| Crystal | Space group | Case | Method | Remark | Result | observed |
|---|---|---|---|---|---|---|
| Ag5CuSn2 | #6 | indium substitutional on tin (site 2 of 2), substituted fraction x = 1/8 | DFT-PBEsol | - | unit cell dimension a 5.022 Å; b-axis length 4.674 Å; c lattice constant 5.941 Å; avg. dopant–NN distance (12 neighbors) 2.906 Å; relative change in mean atomic volume -0.315 % | - |
| Li2MnFeO4 | Pmm2 | Mg substituting for Li (site 2 of 2), 25% Mg | DFT-PBEsol | - | unit cell dimension a 2.870 Å; b-axis length 4.154 Å; c lattice constant 5.938 Å; avg. dopant–NN distance (6 neighbors) 2.056 Å; relative change in mean atomic volume 8.447 % | - |
| ordered MgS0.75Te0.25 | #156 | - | DFT-PBEsol | - | unit cell dimension a 4.156 Å; c lattice constant 13.31 Å; ρ_calc 2.678 g/cm3; average nearest-neighbor distance 2.483 Å; shortest interatomic distance 2.447 Å | - |
| rock-salt ScN | Fm-3m | - | DFT-PBEsol | - | unit cell dimension a 4.465 Å | a = 4.501 Å (rock-salt, relaxed) |
| Li4Nb3Mn3Te2O16 | #8 | - | DFT-r2SCAN | not the ground state | unit cell dimension a 10.96 Å; b-axis length 6.024 Å; c lattice constant 10.46 Å | - |
| MoVS4 | #187 | niobium substitutional on vanadium, substituted fraction x = 1/4 | PBE+D3(BJ) | - | unit cell dimension a 3.165 Å; c lattice constant 11.86 Å; avg. dopant–NN distance (6 neighbors) 2.424 Å; relative change in mean atomic volume 1.796 % | - |
| PbSiC2 | #160 | - | DFT-PBE | - | unit cell dimension a 3.416 Å; c lattice constant 17.02 Å; ρ_calc 7.511 g/cm3; average nearest-neighbor distance 1.981 Å; shortest interatomic distance 1.843 Å | - |
| InAl2P3 | #156 | germanium substitutional on aluminum (site 2 of 2), substituted fraction x = 1/8 | DFT-PBEsol | - | unit cell dimension a 3.978 Å; c lattice constant 9.660 Å; avg. dopant–NN distance (4 neighbors) 2.428 Å; relative change in mean atomic volume 0.183 % | - |